First-principles data

Calculations on Bi substituting for Sc (BiSc) (next to 3 Si and 3 Te) in Sc<sub>8</sub>Si<sub>3</sub>Te<sub>4</sub>Se (space group R-3m) (substitution level 1/16) with HSE yield a substitution energy of 2.92 eV.

With HSE, we obtain for Sb substituting for Se (next to 4 Cu) in Cu4TeSe5 (space group Pmmn) (1 in 20) (remark: doubtful: it includes the strain energy of another functional's geometry) a substitution energy of 0.77 eV.

Calculations on Sn substituting for Si (SnSi) in tetragonal silicon disulfide (substitution level 1/16) with GGA-PBEsol yield a substitution energy of 1.05 eV.

Calculations on Sc substituting for Ca (ScCa) in scheelite calcium tungstate (substitution level 1/8) with r²SCAN yield a substitution energy of 1.16 eV.

With SevenNet-0 (machine-learned potential), we obtain for Co substituting for Nb (CoNb) in cubic niobium-tin (substitution level 1/24) a substitution energy of 0.54 eV.

With SevenNet-0 (machine-learned potential), we obtain for N substituting for Se (N<sub>Se</sub>) (next to 1 Sn and 2 V) in SnVS<sub>2</sub>Se<sub>2</sub> (space group Cm) (substitution level 1/12) (remark: doubtful: it includes the strain energy of another functional's geometry) a substitution energy of 0.99 eV.

With GGA-PBEsol, we obtain for Al at a substitutional site (AlRh) in Rh (rhodium) (substitution level 1/27) a substitution energy of -1.79 eV.

Calculations on Al substituting for Pt (AlPt) in PtCa<sub>2</sub>Si (space group R3m) (substitution level 1/7) with HSE (remark: doubtful) yield a substitution energy of 1.79 eV.

With HSE, we obtain for Sb substituting for Ge (SbGe) (site 4 of 6) in SnGe<sub>11</sub> (space group C2) (substitution level 1/22) (remark: doubtful: it includes the strain energy of another functional's geometry) a substitution energy of 0.56 eV.

Calculations on Ge substituting for Al (GeAl) in Al<sub>4</sub>PtCo<sub>3</sub> (space group P4/mmm) (substitution level 1/16) with rev-vdW-DF2 (remark: doubtful: it includes the strain energy of another functional's geometry) yield a substitution energy of 1.48 eV.

With HSE, we obtain for Cl substituting for S (ClS) in ordered Mg<sub>0.25</sub>Cd<sub>0.25</sub>Zn<sub>0.5</sub>S (space group I-42m) (substitution level 1/20) a substitution energy of 1.63 eV.

Calculations on La substituting for Sr (LaSr) (site 1 of 2) in CoFe<sub>2</sub>Sr<sub>3</sub>O<sub>9</sub> (space group P-3m1) (substitution level 1/9) with GGA-PBEsol yield a substitution energy of -2.82 eV.

With r²SCAN, we obtain for Ag substituting for Mo (AgMo) in gamma-molybdenum monocarbide (substitution level 1/18) a substitution energy of 5.31 eV.

Calculations on Zn substituting for Mg (ZnMg) in AgYLaMg (space group P4mm) (substitution level 1/8) with GGA-PBEsol yield a substitution energy of -0.41 eV.

With GGA-PBEsol, we obtain for Fe substituting for vanadium (Fe<sub>V</sub>) (next to 8 V) in RhV<sub>8</sub> (space group I4/mmm) (substitution level 1/24) a substitution energy of -0.57 eV.

Calculations on Zr substituting for Ti (site 5 of 5) in HfTi5C2N4 (space group Pmm2) (1 in 20) with MACE-MPA-0 (machine-learned potential) yield a substitution energy of 0.28 eV.

Calculations on vanadium substituting for Ru in Al<sub>3</sub>Ru<sub>2</sub> (space group I4/mmm) (substitution level 1/10) with GGA-PBEsol yield a substitution energy of 1.49 eV.

Calculations on Ge substituting for As in B3As2Sb (space group I-4m2) (1 in 10) with HSE (remark: doubtful: it includes the strain energy of another functional's geometry) yield a substitution energy of 1.22 eV.

With r²SCAN, we obtain for As substituting for Al (AsAl) in L10 manganese aluminum (substitution level 1/16) a substitution energy of 0.76 eV.

Calculations on K substituting for Sr (KSr) in Al<sub>6</sub>Zn<sub>2</sub>Sr (space group P4/mmm) (substitution level 1/4) with HSE yield a substitution energy of 1.49 eV.

Calculations on Sn substituting for As in KAs4O6Br (space group P6/mmm) (1 in 12) with GGA-PBEsol yield a substitution energy of 0.56 eV.

Calculations on P substituting for N (PN) in In<sub>2</sub>Zr<sub>6</sub>N (space group Fm-3m) (substitution level 1/4) with LDA yield a substitution energy of 2.13 eV.

Calculations on Cu substituting for Ru (CuRu) (next to 1 Hf and 7 Sc) in Ru<sub>3</sub>HfSc<sub>2</sub> (space group P-3m1) (substitution level 1/18) with HSE (remark: doubtful: it includes the strain energy of another functional's geometry) yield a substitution energy of 0.41 eV.

With r²SCAN+rVV10, we obtain for Zr substituting for Hf (ZrHf) in SnInHf<sub>4</sub> (space group P4/mcc) (substitution level 1/16) (remark: doubtful: it includes the strain energy of another functional's geometry) a substitution energy of -0.22 eV.